Simulation summary

crystal	symmetry	case	method	remark	magnetic moment per atom [μ_B/atom]
FeNbGe	Pnma, no. 62	(010) facet, 7.6 Å film	DFT-r2SCAN	-	0.72
CoFe₃Mn	Imm2, no. 44	(110) facet, 6.0 Å film	DFT-PBEsol	doubtful	0.91